Calculated properties

1. pristine α-Al2O3(0001), C atom (in C5H7O2; bonded to O and 2 C; one of 2 alike) of reacted acetylacetone (enol) (split into C5H7O2 (on Al) and H (on O)), θ = 0.73 nm⁻²: PBEsol ΔSCF on r²SCAN+rVV10 geometries (remark: not checked against measurements; other products may be lower; less sure, as electrons probably drifted into a level that the hole pulls down) core-level C 1s binding-energy shift (relative to C bonded to O and 2 C in gaseous Hacac, 1.31, 1.38 and 1.49 Å from its heavy neighbours) -0.44 eV
2. clean C54-TiSi2(001) with adsorbed XeF2, coverage 0.64 per nm², reacted: split into Xe (on Ti) and 2 × F (on Ti), 2 Xe-F bonds opened: rev-vdW-DF2 (remark: the thin slab distorts; the surface is metastable, as it has a lower form) shortest bond from adsorbate F to surface Ti 1.80 Å
3. perovskite (SrHfO3)_8 containing 1 Hf-site Al and 1 O-site F, lowest-energy configuration found, zero stress, space group P1, pseudocubic axes a ≤ b ≤ c, single-domain response at 0 K and constant strain: r²SCAN+rVV10 with PBEsol's Born charges and ε∞ (remark: this method missed its lab check) mean static permittivity 28.0, static permittivity along a 27.5, static permittivity along b 26.6, static permittivity along c 29.9
4. amorphous InGaZnO4 with 6.9 OH/nm², reaction Ru(tmm)(CO)3 → Ru(tmm)(CO)2* + CO (Ru(tmm)(CO)3 = tricarbonyl(trimethylenemethane)ruthenium) at a full inhibitor layer of (dimethylamino)trimethylsilane (bound by SiMe3(NMe2) + H* → SiC3H9* + C2H7N; 3.4 per nm²), less one molecule per cell,, surface cell area 1.16 nm², p = 10 Pa: transition-state theory on optB88-vdW//r²SCAN+rVV10 (remark: not checked against measurements; from a constrained structure, not a true saddle; one patch of a glass that a learned potential made; the slab has a lower form; with estimated vibrations) Arrhenius activation energy of the reaction from the adsorbed state (250 °C) 2.39 eV, log10 of the rate constant of the reaction from the adsorbed state in s⁻¹ (250 °C) -9.9, log10 of the reverse rate constant in s⁻¹ (250 °C) 10.7, log10 of the reaction probability per collision (250 °C) -21.2
5. the reaction Mo(N(CH3)2)2* + O* → Mo(CH3NCH2)(N(CH3)2)* + OH* on Mo(321): RPBE//rev-vdW-DF2 activation barrier from the separately adsorbed reactants 1.11 eV
6. hydroxylated (-111) face of monoclinic-phase HfO2 bearing 2.3 terminal and 2.3 bridging OH groups per square nanometer, surface Hf atom (bonded to 6 O and H; 1.6 Å below the adsorbate-free surface's top heavy atom) beside reacted SiH3Cl (split into SiH3 (on Hf and O) and Cl (on Hf)), θ = 0.76 nm⁻²: HSE06 ΔSCF on r²SCAN+rVV10 geometries (remark: its lab check passed, but had no case like this; other products may be lower; less sure for a transition metal in a compound) core-level Hf 4f7/2 binding-energy shift (relative to the substrate's own line) 0.20 eV
7. a free-standing (100) film of 4 cation layers cut from rutile (P42/mnm) GeO2, bare: HSE06 on r²SCAN+rVV10 geometries (remark: this method missed its lab check; the k-mesh can miss a band edge) ionisation energy (from the bulk band edge, mean of both faces) 9.52 eV
8. gas-phase ion-pair formation e⁻ + InMe2(NH2) → InMe2⁺ + NH2⁻ + e⁻: B2GP-PLYP-D3(BJ)//ωB97X-D3(BJ) (remark: not checked against measurements) thermochemical threshold energy at 0 K 8.39 eV
9. Ge-doped polar orthorhombic Hf0.5Zr0.5O2 (Pca2₁) with Ge on 6.25% of cation sites, Hf15Zr15Ge2O64 SQS (one configuration), (111) film, in-plane strain +2% biaxial, single domain, long axis labelled 1, polarization axis labelled 3 with its sense taken from the fluorite parent: DFT (r2SCAN) (remark: not checked against measurements; functionals disagree widely) piezoelectric constant d33,f of a clamped film (along its normal) -0.52 pm/V
10. Ru(cyclo[C(CH(CH2)(CH3))CHCHC(CH3)CHCH])(chd) adsorbed on Ru(10-15), chd: 1,3-cyclohexadiene: rev-vdW-DF2 (remark: this method missed its lab check) formation energy (against Ru(s), CH4(g) and H2(g)) 10.93 eV
11. Sr2TiO4:Hf (Ruddlesden-Popper structure, 2 Hf in place of Ti per 4 f.u.), lowest arrangement found, stress-free, space group P21/c, the ideal Ruddlesden-Popper cell's axes a ≤ b, single domain at 0 K and fixed strain: DFT (PBEsol) (remark: the same calculation in r2SCAN+rVV10 missed its lab check) permittivity between fields of ±1 MV/cm (along b) 38.0, polarization induced by 1 MV/cm (along b) 3.28 μC/cm², energy density stored at 1 MV/cm (along b) 1.63 J/cm³
12. In_6 cluster on Si(111):H with each top-layer Si atom bonded to one H, unreacted adsorbed state: rev-vdW-DF2 (remark: the same calculation in r2SCAN+rVV10 missed its lab check; a larger cell may hold a lower, longer shape; the flat form may be barely stable, or a saddle) energy of the heaped or upright form less the flat-lying form -0.57 eV